Calculated properties

the gas-phase dissociation LaCl2(NHMe) → LaCl(NHMe) + Cl
functional: CCSD(T)//ωB97X-D3(BJ)
remark: not checked against measurements
energy required to break the bond at T = 0 K: 5.35 eV

La-doped m-ZrO2 (P21/c, 6.25% cation substitution, charge-compensating vacancies at 1.56% of O sites, dopants sequentially filling neighboring cation planes normal to the polar-phase b axis), stress-free, Zr30La2O63 cell
functional: GGA-PBEsol
remark: not checked against measurements
minimum pseudocubic lattice parameter: 5.153 angstrom
intermediate pseudocubic lattice constant: 5.243 angstrom
longest pseudocubic lattice parameter: 5.306 angstrom

amorphous In-Ga-Zn-O (In:Ga:Zn = 2:1:1), O atom (bonded to 1 In and 3 Zn; 3.30 Å from the defect) at an O vacancy (charge +2; the missing O was bonded to 1 In, 1 Ga and 2 Zn; nearest metals Zn at 1.9 Å, Ga at 2.0 Å, In at 2.0 Å, Zn at 2.7 Å and Zn at 3.7 Å)
functional: LAK on r2SCAN geometries
remark: such values missed their lab check; a learned potential made the glass; includes a lasting rearrangement of the glass
NQCC C_Q for ¹⁷O: 1.39 MHz

amorphous Ga-Zn oxide (Ga:Zn = 5:1), O atom (neighbours Ga at 1.89 Å (which has 3 O), Ga at 1.96 Å (4 O), Ga at 2.06 Å (4 O), Zn at 2.19 Å (5 O); 5.29 Å from the defect) at an O vacancy holding one H (charge 0; as H on metal; the missing O was bonded to 2 Ga and 2 Zn; nearest metals Zn at 1.8 Å, Ga at 1.9 Å, Zn at 2.2 Å, Ga at 2.3 Å and Ga at 3.2 Å)
functional: HSE06 on r2SCAN geometries
remark: a learned potential made the glass; this form is never the stable one in HSE06
s contribution to the local spin moment in the PAW sphere: 0.006 electrons
p component of the local spin magnetization in the PAW sphere: 0.064 electrons

an O vacancy near the interface of amorphous Al2O3 on amorphous In3GaZn2O8, 0.1 Å into the amorphous In3GaZn2O8 from interface 1, at a site bonded to 1 Al + 1 Ga + 1 In
functional: r²SCAN
remark: one site in one model; one charge is only metastable; the glass itself may hold the carrier; a lower structure may be missing; the same calculation in HSE06 missed its lab check
(+2/0) charge transition level above the a-In3GaZn2O8 VBM: 2.14 eV

dissociative electron capture by gaseous AlCl3(AsH3) to form atomic chlorine and AlCl2(AsH3)⁻ (a loose cluster of fragments)
functional: ωB97M-V//ωB97X-D3(BJ)
remark: not checked against measurements
thermodynamic threshold (T = 0 K): 3.04 eV

SiF2CH3 on MnP-type RhSi(011), Si-terminated, in the b < a < c axis setting
functional: r2SCAN+rVV10//rev-vdW-DF2
remark: the same calculation in rev-vdW-DF2 missed its lab check
formation energy relative to CH4(g), SiH4(g), HF(g) and H2(g): -3.58 eV

Sc in place of one Ru atom 1.3 Å below the Al-terminated RuAl(100) surface
functional: rev-vdW-DF2
remark: this method missed its lab check on pure metals
substitution energy of Sc for Ru relative to bulk Sc and bulk Ru: 0.88 eV
ΔE_seg (this site minus the equivalent site at 4.3 Å depth): 0.72 eV

a-SiO2 (4.1 OH/nm²), MoCl5 adsorbed on a full inhibitor layer of benzotriazole (bound by benzotriazole + OH* → C6H4N3* + H2O; 2.1 per nm²), less one molecule per cell,, 1.45 nm² cell, gas at 10 Pa
functional: transition-state theory on rev-vdW-DF2//r2SCAN+rVV10
remark: not checked against measurements; one patch of a glass that a learned potential made; the reference layer relaxed to a lower form; the slab has a lower form; with estimated vibrations
lg θeq for molecular adsorption at 400 °C, with no reactions considered: -7.6

polar orthorhombic (Pca21) HfO2 with Gd on 3.12% of the cation sites and F on 1.56% of the anion sites, stress-free, one quasi-random Hf31GdO63F cell, single domain, axis 1 the long one and 3 along the polarization as counted from fluorite
functional: GGA-PBEsol
remark: not checked against measurements
elastic stiffness C44: 89 GPa
elastic stiffness C55: 89 GPa
elastic stiffness C66: 129 GPa

wurtzite AlN [P6_3mc, hexagonal], Va(N), charge -2, spin 1/2, about Cs symmetry, nucleus: Al with 3 N at 2.02 to 2.04 Å, with the most spin
functional: PBEsol on HSE06 geometries
aluminum-27 nuclear quadrupole coupling eQV_zz/h: 3.11 MHz
atomic spin population (Voronoi partitioning): 0.202 electrons

surface reaction Al(CH3CH(CH2)CH3)3F(ads) → Al(CH3CH(CH2)CH3)3(ads) + F(ads) on Al3Ta(110) with Al termination
functional: optB88-vdW//rev-vdW-DF2
remark: this method puts whole depositions too far uphill
surface reaction energy ΔE, each adsorbate in its own cell: 0.74 eV

pair of neutral Hf and Au atoms in vacuum, lowest electronic state found, relative to the separate atoms
functional: scalar-relativistic Hartree-Fock
remark: not checked against measurements
interaction energy at a separation of 0.45 Å: 7523.1 eV
interaction energy at a separation of 0.5 Å: 5294.6 eV
interaction energy at a separation of 0.6 Å: 2674.7 eV
interaction energy at a separation of 0.7 Å: 1462.6 eV
interaction energy at a separation of 0.8 Å: 836.5 eV
interaction energy at a separation of 0.9 Å: 493.6 eV

monoclinic (P21/c) ZrO2 with Sr on 3.12% of the cation sites and compensating vacancies on 1.56% of the O sites, clamped to the polar phase's (001) plane at -1% biaxial strain, in its own lowest orientation, one quasi-random Zr31SrO63 cell
functional: r²SCAN
remark: not checked against measurements
relative energy (polar Pca2_1 film = 0): -28.6 meV per formula unit

tetragonal GeSi₃ [P4̄m2], erbium replacing germanium, atomically ordered alloy
functional: r²SCAN
remark: this charge state isn't settled
r_min(Er–Si), charge state q = +1: 2.68 angstrom
Er displacement from the ideal lattice site, charge state +1: 0.95 angstrom

TaN [P-6m2], (11-22) surface, WC-type structure, 15.4 Å slab, relaxed in the 1×1 cell, cut between atomic planes 1.03 Å apart, with Ta and N outermost on both sides, for the N atom 1.10 Å below the outermost atom
functional: r²SCAN
vertical shift from the bulk lattice site (positive towards the vacuum): -0.10 angstrom
lateral atomic relaxation from the bulk-truncated position: 0.04 angstrom
partial charge from Bader analysis: -1.62 e
shortest nitrogen-tantalum distance: 2.134 angstrom